First-principles data

Task: estimate the PBEsol+SOC result for N_O (next to 4 Cd) in MgCd4O5 (I-4) (1 out of 20).
Answer: total magnetic moment per cell 1.07 Bohr magnetons, largest atomic spin magnetic moment 0.409 Bohr magnetons and magnitude of the largest atomic orbital magnetic moment 0.057 Bohr magnetons

Q: What does r²SCAN give for Gd substituting for La in fergusonite LaNbO4 (C2/c) (1 in 4)?
A: The total magnetic moment per cell is 7 Bohr magnetons and the largest atomic spin magnetic moment is 6.753 Bohr magnetons.

Task: estimate the PBEsol result for neutral O_i in MnGa4Al (I4/mcm) (periodic cell with 24 atoms) (remark: doubtful).
Answer: total magnetic moment per cell 3.551 Bohr magnetons

Q: What does r²SCAN give for a neutral H vacancy (site 2 of 4) in H4MnPO5F (P-1) (24-atom cell)?
A: The total magnetic moment per cell is 9 Bohr magnetons and the largest atomic spin magnetic moment is 4.396 Bohr magnetons.

Task: estimate the r²SCAN result for Pd_Ag in chalcopyrite AgAlSe2 (1 out of 10).
Answer: total magnetic moment per cell 1 Bohr magnetons and largest atomic spin magnetic moment 0.574 Bohr magnetons

Q: What does Hartree-Fock give for In_Zn (site 1 of 5) in HgZn5S3Te3 (P3m1) (1 out of 15)?
A: The total magnetic moment per cell is 1 Bohr magnetons and the largest atomic spin magnetic moment is 0.446 Bohr magnetons.

Q: What does PBEsol give for Pr_La in La3BiO6 (R-3) (1 out of 12)?
A: The total magnetic moment per cell is 2 Bohr magnetons and the largest atomic spin magnetic moment is 1.853 Bohr magnetons.

Q: What does r²SCAN give for neutral V_Fe in Ba2FeTaO6 (Fm-3m) (periodic cell with 40 atoms) (remark: not the ground state)?
A: The total magnetic moment per cell is 14.07 Bohr magnetons and the largest atomic spin magnetic moment is 3.754 Bohr magnetons.

Q: What does r²SCAN give for Sn_Al in AgAlSiS4 (I-4) (1 out of 5)?
A: The total magnetic moment per cell is 0.999 Bohr magnetons and the largest atomic spin magnetic moment is 0.182 Bohr magnetons.

Q: What does PBEsol give for a neutral Sn-on-Sr antisite in SrLaFeSnO6 (Pc) (40-atom cell) (remark: not the ground state)?
A: The total magnetic moment per cell is 20 Bohr magnetons and the largest atomic spin magnetic moment is 3.871 Bohr magnetons.

Task: estimate the r²SCAN+rVV10 result for a neutral In vacancy (site 1 of 2) in NaScIn2Cl6 (R3) (30-atom cell).
Answer: total magnetic moment per cell 1 Bohr magnetons and largest atomic spin magnetic moment 0.397 Bohr magnetons

Task: estimate the r²SCAN result for a neutral Y-on-V antisite in scheelite-type YVO4 (I41/a) (24-atom cell).
Answer: total magnetic moment per cell 2 Bohr magnetons and largest atomic spin magnetic moment 0.528 Bohr magnetons

Q: What does PBEsol give for Au_Zn in ZnBF5 (C2/c) (1 out of 4)?
A: The total magnetic moment per cell is 1 Bohr magnetons and the largest atomic spin magnetic moment is 0.535 Bohr magnetons.

Q: What does WC give for Co_Si in reidite (ZrSiO4) (I41/a) (1 out of 4)?
A: The total magnetic moment per cell is 4.968 Bohr magnetons and the largest atomic spin magnetic moment is 3.010 Bohr magnetons.

Q: What does HSE06 give for Se_C (site 1 of 7) in 21R-SiC (R3m) (Se doping level: 14.3%) (remark: doubtful)?
A: The total magnetic moment per cell is 0.125 Bohr magnetons and the largest atomic spin magnetic moment is 0.056 Bohr magnetons.

Task: estimate the AM05 result for Au_Si in C40 CrSi2 (1 out of 18) (remark: doubtful).
Answer: total magnetic moment per cell 0.003 Bohr magnetons and largest atomic spin magnetic moment 0.001 Bohr magnetons

Task: estimate the PBEsol+D3(BJ) result for P_Te in Na3TeH (P63/mmc) (1 out of 6).
Answer: total magnetic moment per cell 1 Bohr magnetons and largest atomic spin magnetic moment 0.625 Bohr magnetons

Q: What does r²SCAN+rVV10 give for Co substituting for V in Zn3V2O8 (Cmce) (1 in 4)?
A: The total magnetic moment per cell is 4 Bohr magnetons and the largest atomic spin magnetic moment is 2.465 Bohr magnetons.

Task: estimate the r²SCAN+rVV10 result for Ir_Mg in antifluorite Mg2Ge (1 out of 32) (remark: doubtful: the moment doesn't fit the electron count, so bands are partly filled on this k-mesh).
Answer: total magnetic moment per cell 1.897 Bohr magnetons and largest atomic spin magnetic moment 0.742 Bohr magnetons

Task: estimate the r²SCAN result for neutral V_K in Cs3KCl4 (Cmmm) (periodic cell with 32 atoms).
Answer: total magnetic moment per cell 0.994 Bohr magnetons and largest atomic spin magnetic moment 0.113 Bohr magnetons

Q: What does LDA give for neutral V_Ga (site 1 of 2) in Ga4Al3As7 (C2) (periodic cell with 28 atoms) (remark: doubtful: the moment doesn't fit the electron count, so bands are partly filled on this k-mesh)?
A: The total magnetic moment per cell is 0.544 Bohr magnetons and the largest atomic spin magnetic moment is 0.139 Bohr magnetons.

Task: estimate the r²SCAN+D3(BJ) result for neutral V_O (3-fold site) in CuSO3 (C2/m) (periodic cell with 30 atoms).
Answer: total magnetic moment per cell 0.000 Bohr magnetons and largest atomic spin magnetic moment 0.567 Bohr magnetons

Q: What does LDA give for Sn substituting for Bi (site 1 of 3) in Bi4Se3O4 (Amm2) (8.33% Sn) (remark: doubtful)?
A: The total magnetic moment per cell is 0.000 Bohr magnetons and the largest atomic spin magnetic moment is 0.000 Bohr magnetons.

Q: What does r²SCAN give for Se_P (site 2 of 2) in RbP2H3O6 (P-1) (1 out of 4)?
A: The total magnetic moment per cell is 1 Bohr magnetons and the largest atomic spin magnetic moment is 0.223 Bohr magnetons.